Simulation summary

Crystal	Space group	Case	Method	Remark	IP [eV]
InSbSe3	#36	nanosheet, N = 2 layers	rVV10	-	5.47
(101) Cs2PoCl2Br4 surface	#139	thickness t = 6.3 Å	HISS+SOC	-	7.16
tantalum dioxide (TaO2)	#14	(001) facet, thickness t = 10.1 Å	HSE06	-	4.81
(100) ordered Mg0.5Hg0.5Te surface	#31	thickness t = 9.2 Å	SCAN+rVV10	-	5.54
(110) Cu2HgSiS2Se2 surface	#42	thickness t = 5.6 Å	PBEsol	-	5.68
(100) ordered GeS0.5Te0.5 surface	#11	thickness t = 5.8 Å	PBEsol	doubtful: the cell's symmetry or starting geometry may have kept it from a lower structure	4.09
Janus SnSSe	-	nanosheet, 1-layer-thick film	r2SCAN+D3(BJ)	doubtful	6.65
Y2CF2	-	(11-20)-oriented slab, with a thickness of about 7 Å, orientation given in the ordered crystal's own axes	HSE06	-	3.32
AlAsSiS	-	In_{Al} center in a sheet, substituted fraction x = 1/12	PBEsol	doubtful	5.65
ZrSnS3Se	#31	nanosheet, 1-layer-thick film	HSE06+D3	doubtful	6.94
Cu2V2O7	Fdd2	(010) surface, 10.2 Å film	HISS	not the ground state	8.51
barium zincate (BaZnO2)	#62	(100) facet, thickness t = 6.0 Å	r2SCAN	-	3.33